Calculated properties

compound; symmetry; system; functional; remark; result
HfTiN2; R-3m; (11-20) surface, 9.3 Å film; HSE; -; calculated band-gap energy 0.0 eV
Au4Ag5In; C2/m; (100) surface, 21.7 Å film; r²SCAN; doubtful: the k-mesh, or the interpolation on it, may be too coarse; electron work function 4.4 eV
W₂Mo₃S₂Se₈; #8; sheet, 1 layer; HSE06+D3(BJ); doubtful: it includes the strain energy of another functional's geometry; formation enthalpy -0.6 eV per atom
(110)-oriented HfTiTe₄ surface; #74; 5.5 Å film; GGA-PBEsol; -; electron affinity (EA) 4.9 eV
Ca₂Ag; #140; -; HSE; -; mean density of states in a window of roughly ±0.4 eV centred on E_F 0.621 states/eV per atom
(001)-oriented LaAuZn₂ surface; #63; 6.8 Å film; BEEF-vdW; doubtful: it includes the strain energy of another functional's geometry; surface energy γ 0.9 J m-2
(110)-oriented AuAgCuIn₃ surface; #12; 4.7 Å film; GGA-PBEsol; doubtful; mean density of states in a window of roughly ±0.2 eV centred on E_F 0.421 states/eV per atom
Ba₂H₃Br; #164; S(Br) defect, 1 in 9; GGA-PBEsol; doubtful: the k-mesh, or the interpolation on it, may be too coarse; calculated largest energy gap near the Fermi level 1.864 eV